DFT results

Within LDA, the Pb2CdSnSe4 (11-20) surface (R3m) (slab thickness = 10.5 Å) is found to have an electron affinity of 4.45 eV.
Within r²SCAN+SOC, a neutral Ga antisite on the Au site in LaAuGa2 (R-3m) (32-atom host supercell) is found to have a density of states within about 0.4 eV of the Fermi level of 0.419 states/eV per atom.